Simulation summary

Within TPSS, NbMo$_5$IrPt [Pmm2] (remark: doubtful: it includes the strain energy of another functional's geometry) is found to have a ΔH$_f$ of -0.12 eV/atom.
B$_4$N$_3$P [Imm2] was studied in PBE+D3(BJ), where its ΔH$_f$ equals -0.52 eV/atom.
Mg$_3$Cd$_3$S$_5$Se [P3m1] was studied in PBEsol, where its ΔH$_f$ equals -0.97 eV/atom.
Within LDA, Zr$_2$Si$_4$C$_3$Ge$_3$ [P3m1] is found to have a ΔH$_f$ of 0.11 eV/atom.
Within r²SCAN, TaBiV$_2$O$_{10}$ [Pm] (remark: doubtful: it includes the strain energy of another functional's geometry) is found to have a ΔH$_f$ of -2.11 eV/atom.
Within PBE, Sc$_2$GaAlN$_4$ [C2/m] is found to have a ΔH$_f$ of -1.20 eV/atom.
Within r²SCAN, VGeSi [F222] is found to have a ΔH$_f$ of -0.23 eV/atom.
Within PBEsol+D3(BJ), MgZnGa$_4$O$_8$ [F$\bar{4}$3m] (remark: doubtful: it includes the strain energy of another functional's geometry) is found to have a ΔH$_f$ of -2.09 eV/atom.
Within PBEsol, MgZnCu [Imma] (remark: doubtful: it includes the strain energy of another functional's geometry) is found to have a ΔH$_f$ of -0.20 eV/atom.
Within SevenNet-l3i5 (machine-learned potential), Zn$_2$InAlO$_5$ [P6$_3$/mmc] is found to have a ΔH$_f$ of -1.91 eV/atom.
AgNi$_3$F$_7$ [Imma] was studied in PBE+U, where its ΔH$_f$ equals -2.07 eV/atom.
Ag$_2$In$_2$Si [Cm] was studied in PBEsol, where its ΔH$_f$ equals 0.17 eV/atom.
PbYGaO$_4$ [I4mm] was studied in PBE, where its ΔH$_f$ equals -2.10 eV/atom.
Within MACE-MPA-0 (machine-learned potential), MnFePtPd5 [Pmmm] is found to have a ΔH$_f$ of -0.20 eV/atom.
Sr$_2$TiBiO$_6$ [Fm$\bar{3}$m] was studied in SevenNet-0 (machine-learned potential), where its ΔH$_f$ equals -2.41 eV/atom.
SnSSe [P63mc] was studied in LDA, where its ΔH$_f$ equals -0.20 eV/atom.
Within PBEsol, MnHg$_2$Ge$_2$ [Fmmm] (remark: not the ground state) is found to have a ΔH$_f$ of 0.06 eV/atom.
Within PBE, Ir$_2$PtNiSi$_4$ [Pm] (remark: doubtful: it includes the strain energy of another functional's geometry) is found to have a ΔH$_f$ of -0.63 eV/atom.
Ba$_2$Ag$_2$PBi [P$\bar{6}$m2] was studied in PBEsol, where its ΔH$_f$ equals -0.67 eV/atom.
Ru$_2$PtNi$_2$Si$_{10}$ [R3m] was studied in SCAN (remark: doubtful: it includes the strain energy of another functional's geometry), where its ΔH$_f$ equals -0.40 eV/atom.
CsLuHf$_2$O$_6$ [Pmm2] was studied in MACE-MPA-0 (machine-learned potential), where its ΔH$_f$ equals -3.33 eV/atom.
VW$_2$CN$_2$ [Amm2] was studied in PET-OMat-S (machine-learned potential), where its ΔH$_f$ equals -0.44 eV/atom.
Within PBE, TaNbTe5 [Pm] is found to have a ΔH$_f$ of -0.02 eV/atom.
Within PBEsol, LuNbO$_4$ [P$\bar{4}$m2] (remark: doubtful: it includes the strain energy of another functional's geometry) is found to have a ΔH$_f$ of -3.02 eV/atom.
Cs$_6$NiCdO$_2$ [P$\bar{6}$m2] was studied in r²SCAN (remark: doubtful: it includes the strain energy of another functional's geometry), where its ΔH$_f$ equals -0.44 eV/atom.
Within revPBE, Hf$_2$ZrNbO$_8$ [Pmm2] (remark: doubtful: it includes the strain energy of another functional's geometry) is found to have a ΔH$_f$ of -2.93 eV/atom.
Sn$_3$Ge$_3$N$_8$ [Imm2] was studied in PBE (remark: doubtful: it includes the strain energy of another functional's geometry), where its ΔH$_f$ equals 0.24 eV/atom.
A sheet of BAs was studied in PBE+D3(BJ), where its ΔH$_f$ equals 0.56 eV/atom.
Within r²SCAN, hexagonal WSi2 [P6222] (remark: doubtful: it includes the strain energy of another functional's geometry) is found to have a ΔH$_f$ of -0.23 eV/atom. Measurements on WSi2 (I4/mmm) find a formation enthalpy of -22.4 kcal/mol (298 K).
wurtzite GaP [P63mc] was studied in PBE, where its ΔH$_f$ equals -0.41 eV/atom. In the lab, GaP (sphalerite, F-43m) shows a formation enthalpy of -24.9 kcal/mol (298 K, from cell with black phosphorus, emf).
Within PET-MAD-S 1.6 (machine-learned potential), AlGaSe$_2$Te [R3m] (remark: doubtful: it includes the strain energy of another functional's geometry) is found to have a ΔH$_f$ of -0.55 eV/atom.
Within r²SCAN, Sc4YN5 [Immm] is found to have a ΔH$_f$ of -2.11 eV/atom.